{"compound": "MoPd₈", "space_group": "I4/mmm, #139", "system": "(001) in-plane biaxial strain of +1.5%", "method": "MEAM (force field)", "cell volume per atom [Å³ per atom]": 14.9}
{"compound": "ordered Zn₀.₅Hg₀.₅S₀.₅Se₀.₅", "space_group": "P2/m, #10", "method": "DFT-PBEsol", "remark": "doubtful: two programs disagree under PBEsol", "refractive index n (λ = 589 nm)": 3.479, "extinction coefficient k at 589 nm": 0.703}